First-principles data

[Cu(H₃SiO₄)₂]⁻ dissolved in water, linear, singlet, ligand bound by 2 O, protonated at O ×6; ligand, in any protonation state: silicate by ωB97M-V/SMD//B3LYP-D4 with no outer waters → ε_HOMO -8.728 eV, lowest unoccupied molecular orbital (LUMO) energy (state may be diffuse) 0.544 eV, continuum-model energy of solvation -297.4 kJ mol⁻¹, μ about the COM 5.31 D
[Pd(C₃H₄N₂)₂(H₂O)₂]²⁺ complex in water, square planar, singlet, ligand bound by 2 ring N, protonated at ring N ×2; ligand, in any protonation state: imidazole by ωB97M-V/SMD//B3LYP-D4 with no outer waters → ε_HOMO -9.524 eV, lowest unoccupied molecular orbital (LUMO) energy (state may be diffuse) -0.152 eV, continuum-model energy of solvation -749.0 kJ mol⁻¹, μ about the COM 3.69 D
VO(C₂H₅O₇P₂)(OH)(H₂O)₂²⁻ (aq), distorted octahedral, doublet, ligand bound by 2 phosphoryl O, protonated at alcohol O and phosphoryl O; ligand, in any protonation state: 1-hydroxyethane-1,1-diphosphonate by ωB97M-V/SMD//B3LYP-D4 with no outer waters → ε_HOMO -9.146 eV, lowest unoccupied molecular orbital (LUMO) energy (state may be diffuse) 0.747 eV, continuum-model energy of solvation -818.7 kJ mol⁻¹, μ about the COM 10.24 D
aqueous [In(H2PO4)3(H2O)3], octahedral, singlet, ligand bound by 3 phosphoryl O, protonated at phosphoryl O ×6; ligand, in any protonation state: phosphate by ωB97M-V/SMD//B3LYP-D4 with no outer waters → ε_HOMO -10.804 eV, lowest unoccupied molecular orbital (LUMO) energy (state may be diffuse) 0.222 eV, continuum-model energy of solvation -239.1 kJ mol⁻¹, dipole magnitude 21.20 D